Computed values

indium(I) sulfide (space group Cmcm)
functional: vdW-DF-C09
density of states N(E) averaged over approximately E_F ± 0.2 eV: 0.231 states/eV per atom

Ir₃MgNb₂ (space group P4/mmm)
functional: DFT-HSE06
density of states N(E) averaged over approximately E_F ± 0.2 eV: 0.603 states/eV per atom

IrGe (space group P213)
functional: DFT-PBEsol
density of states N(E) averaged over approximately E_F ± 0.2 eV: 0.175 states/eV per atom

AuTi₄Zn (space group P4/mmm)
functional: optB88-vdW
density of states N(E) averaged over approximately E_F ± 0.2 eV: 0.749 states/eV per atom

HfIrNbTi (space group F4̄3m)
functional: TASK
density of states N(E) averaged over approximately E_F ± 0.2 eV: 1.000 states/eV per atom
⟨v_F⟩: 3.911 10⁵ m/s

AgSnZr (space group I4mm)
functional: HISS
density of states N(E) averaged over approximately E_F ± 0.2 eV: 0.484 states/eV per atom
⟨v_F⟩: 5.819 10⁵ m/s

AgCTaTi (space group R3m)
functional: TM
density of states N(E) averaged over approximately E_F ± 0.2 eV: 0.463 states/eV per atom
⟨v_F⟩: 2.038 10⁵ m/s

GePtTe (space group Pmn2₁)
functional: DFT-HSE06
density of states N(E) averaged over approximately E_F ± 0.2 eV: 0.087 states/eV per atom

Hf₂Rh₃Sc (space group P4/mmm)
functional: DFT-r2SCAN
density of states N(E) averaged over approximately E_F ± 0.2 eV: 0.740 states/eV per atom
ħω_p (directional average): 5.622 eV
ω_p (basal plane): 5.119 eV
c-axis Drude plasma frequency: 6.513 eV
(ρλ)_avg over directions: 8.682 10⁻¹⁶ Ω m²
basal-plane resistivity scaling figure of merit (ρ_0λ): 9.453 10⁻¹⁶ Ω m²

NbMo4Pt2Al (space group P-4m2), on the lattice of NbMo4Pt2Cu
functional: SOGGA11
density of states N(E) averaged over approximately E_F ± 0.2 eV: 0.808 states/eV per atom

Pb₃Ru₅ (space group Cmmm)
functional: DFT-PBEsol
density of states N(E) averaged over approximately E_F ± 0.2 eV: 1.013 states/eV per atom
DOS spin polarization near E_F: -27.01 %
Voigt–Reuss–Hill shear modulus: 46.71 GPa
modulus of elasticity (Hill average): 129.3 GPa
maximum site-projected spin moment: 0.746 μ_B
ν_VRH: 0.384

Ca₃GaN (space group Pm3̄m)
functional: DFT-HSE06
density of states N(E) averaged over approximately E_F ± 0.2 eV: 0.517 states/eV per atom